S3SnZr (Pnma), valence-band holes | r²SCAN with spin–orbit coupling (remark: The undoped crystal's own electrons and holes change the coefficient by 10 μV/K or more up to 10¹⁸ per cm³ at 900 K, and the second set's often at heavier doping and lower temperature too. Those values hang on the gap, and on giving electrons and holes the same relaxation time. r2SCAN usually makes a gap too narrow. HSE06 gives these bands a gap of 1.52 eV) | Seebeck coefficient at 300 K (doping 1e+18 per cm³): 511 μV/K | Seebeck coefficient at 300 K (doping 1e+19 per cm³): 315 μV/K | Seebeck coefficient at 300 K (doping 1e+20 per cm³): 136 μV/K | Seebeck coefficient at 300 K (doping 1e+21 per cm³): 29 μV/K
BaO3Si (C2/c), CB electrons | r²SCAN with spin–orbit coupling | Seebeck coefficient at 300 K (doping 1e+18 per cm³): -398 μV/K | Seebeck coefficient at 300 K (doping 1e+19 per cm³): -208 μV/K | Seebeck coefficient at 300 K (doping 1e+20 per cm³): -66 μV/K
BaAlTaO5 (C2/c), electrons | r²SCAN with spin–orbit coupling | Seebeck coefficient at 300 K (doping 1e+18 per cm³): -720 μV/K | Seebeck coefficient at 300 K (doping 1e+19 per cm³): -522 μV/K | Seebeck coefficient at 300 K (doping 1e+20 per cm³): -323 μV/K | Seebeck coefficient at 300 K (doping 1e+21 per cm³): -125 μV/K
Y(NO3)3 (P21/c), electrons | r²SCAN with spin–orbit coupling | Seebeck coefficient at 300 K (doping 1e+18 per cm³): -632 μV/K | Seebeck coefficient at 300 K (doping 1e+19 per cm³): -434 μV/K | Seebeck coefficient at 300 K (doping 1e+20 per cm³): -237 μV/K | Seebeck coefficient at 300 K (doping 1e+21 per cm³): -60 μV/K
Bi2O9Si3 (P6_3/m), CB electrons | HSE06 with spin–orbit coupling | Seebeck coefficient at 300 K (doping 1e+18 per cm³): -548 μV/K | Seebeck coefficient at 300 K (doping 1e+19 per cm³): -352 μV/K | Seebeck coefficient at 300 K (doping 1e+20 per cm³): -167 μV/K | Seebeck coefficient at 300 K (doping 1e+21 per cm³): -55 μV/K
Ba2OP2Zn2 (C2/m), valence-band holes | HSE06 with spin–orbit coupling | Seebeck coefficient at 300 K (doping 1e+18 per cm³): 519 μV/K | Seebeck coefficient at 300 K (doping 1e+19 per cm³): 332 μV/K | Seebeck coefficient at 300 K (doping 1e+20 per cm³): 198 μV/K | Seebeck coefficient at 300 K (doping 1e+21 per cm³): 74 μV/K
stannite CdCu2GeSe4, valence-band holes | r²SCAN with spin–orbit coupling (remark: The undoped crystal's own electrons and holes change the coefficient by 10 μV/K or more up to 10¹⁹ per cm³ at 300 K, up to 10¹⁹ at 600 K and up to 10²⁰ at 900 K, and the second set's often at heavier doping and lower temperature too. Those values, of which some even have their sign reversed, hang on the gap, and on giving electrons and holes the same relaxation time. r2SCAN usually makes a gap too narrow. HSE06 gives these bands a gap of 0.82 eV) | Seebeck coefficient at 300 K (doping 1e+18 per cm³): 104 μV/K | Seebeck coefficient at 300 K (doping 1e+19 per cm³): 320 μV/K | Seebeck coefficient at 300 K (doping 1e+20 per cm³): 166 μV/K | Seebeck coefficient at 300 K (doping 1e+21 per cm³): 64 μV/K
Ga2STe3Zn (P1), valence-band holes | r²SCAN with spin–orbit coupling | Seebeck coefficient at 300 K (doping 1e+18 per cm³): 420 μV/K | Seebeck coefficient at 300 K (doping 1e+19 per cm³): 233 μV/K | Seebeck coefficient at 300 K (doping 1e+20 per cm³): 105 μV/K | Seebeck coefficient at 300 K (doping 1e+21 per cm³): 55 μV/K
LiMoS2 (P-1), valence-band holes | HSE06 with spin–orbit coupling | Seebeck coefficient at 300 K (doping 1e+18 per cm³): 719 μV/K | Seebeck coefficient at 300 K (doping 1e+19 per cm³): 521 μV/K | Seebeck coefficient at 300 K (doping 1e+20 per cm³): 325 μV/K | Seebeck coefficient at 300 K (doping 1e+21 per cm³): 139 μV/K
Cu2LaO2Te2Y (P4mm), valence-band holes | r²SCAN with spin–orbit coupling | Seebeck coefficient at 300 K (doping 1e+18 per cm³): 433 μV/K | Seebeck coefficient at 300 K (doping 1e+19 per cm³): 245 μV/K | Seebeck coefficient at 300 K (doping 1e+20 per cm³): 110 μV/K | Seebeck coefficient at 300 K (doping 1e+21 per cm³): 46 μV/K
SeS (P1), holes | r²SCAN with spin–orbit coupling | Seebeck coefficient at 300 K (doping 1e+18 per cm³): 571 μV/K | Seebeck coefficient at 300 K (doping 1e+19 per cm³): 374 μV/K | Seebeck coefficient at 300 K (doping 1e+20 per cm³): 187 μV/K | Seebeck coefficient at 300 K (doping 1e+21 per cm³): 62 μV/K
CaO3Ti (Imma), CB electrons | HSE06 with spin–orbit coupling | Seebeck coefficient at 300 K (doping 1e+18 per cm³): -551 μV/K | Seebeck coefficient at 300 K (doping 1e+19 per cm³): -356 μV/K | Seebeck coefficient at 300 K (doping 1e+20 per cm³): -183 μV/K | Seebeck coefficient at 300 K (doping 1e+21 per cm³): -84 μV/K